Simulation summary

## a 5-atom Re cluster on Si(111), with one CH3 on each top Si atom, lowest form found, unreacted with the surface
r2SCAN+rVV10 results
remark: this method missed its lab check
energy per atom relative to the bulk metal: 4.34 eV
binding energy per atom against free atoms (positive if bound): 3.62 eV

## cluster of 3 Pd atoms on a MoTe2 monolayer, most favorable adsorption geometry found, cluster unreacted with the surface
r2SCAN+rVV10 results
remark: this method missed its lab check; a much lower form may have been missed; rests on an intact structure that is metastable against reacting with the surface; this method wrongly makes the bulk metal magnetic
energy per atom relative to the bulk metal: 1.46 eV